Computed values

ordered Ge0.3Si0.7 (Cm, #8), gallium substitutional on silicon (Ga_Si) (site 6 of 7), 1 in 21 / PBEsol (remark: doubtful: it includes the strain energy of another functional's geometry) / substitution energy 0.48 eV
scotlandite (PbSO3), thallium substitutional on lead (Tl_Pb), 1 in 6 / PBEsol / substitution energy 1.81 eV
ordered In0.5Ga0.5Te (R-3m, #166), magnesium substitutional on indium (Mg_In), 1 in 7 / PBEsol / substitution energy -0.94 eV
ordered Sc0.6In0.4N (Immm, #71), titanium substitutional on scandium (Ti_Sc) (site 1 of 2), 1 in 9 / SevenNet-0 (machine-learned potential) / substitution energy 1.06 eV
C15 Mg2La (Fd-3m, #227), silver substitutional on magnesium (Ag_Mg), 1 in 16 / PBEsol / substitution energy -0.33 eV
GaAlN2 (P3m1), P substituting for N (next to 3 Al and 1 Ga), 1 in 18 / r2SCAN (remark: doubtful: it includes the strain energy of another functional's geometry) / substitution energy 3.54 eV
GaAl5N6 (Cm, #8), carbon substitutional on nitrogen (C_N) (site 2 of 6), 1 in 18 / PBE / substitution energy 4.63 eV
BiSbSe2Br2 (P21/m, #11), arsenic substitutional on selenium (As_Se) (next to 3 Sb), 1 in 8 / r2SCAN+D3(BJ) (remark: doubtful: it includes the strain energy of another functional's geometry) / substitution energy 1.59 eV
NbNi2Al (Fm-3m, #225), molybdenum substitutional on niobium (Mo_Nb), 1 in 8 / r2SCAN (remark: doubtful: it includes the strain energy of another functional's geometry) / substitution energy 0.99 eV
WSSe (P-6m2), Nb substituting for W (next to 6 S), 1 in 8 / r2SCAN+rVV10 (remark: doubtful: it includes the strain energy of another functional's geometry) / substitution energy -1.06 eV
ordered Sn0.5Si0.5O2 (Cmmm, #65), fluorine substitutional on oxygen (F_O) (4-fold site), 1 in 16 / SevenNet-l3i5+D3(BJ) (machine-learned potential) / substitution energy -0.19 eV
In5AlP6 (Pm, #6), arsenic substitutional on phosphorus (As_P) (site 3 of 6), 1 in 12 / PBE+D3(BJ) (remark: doubtful: it includes the strain energy of another functional's geometry) / substitution energy 0.11 eV
CuGaSSe (Cc), Cl substituting for S, under +0.75% of biaxial strain in the (001) plane ({001} on the underlying tetragonal axes), 1 in 8 / vdW-DF-C09 (remark: doubtful: it includes the strain energy of another functional's geometry) / substitution energy 1.22 eV
CaNiH3 (Pm-3m, #221), strontium substitutional on calcium (Sr_Ca), 1 in 8 / PBEsol / substitution energy 0.44 eV
InSn (Pm-3m), Al substituting for In, 1 in 16 / r2SCAN (remark: doubtful) / substitution energy 0.19 eV
CoAl (P4/mmm), Fe substituting for Al, under -0.5% of biaxial strain in the (001) plane, 1 in 16 / PET-OMat-S (machine-learned potential) / substitution energy 1.22 eV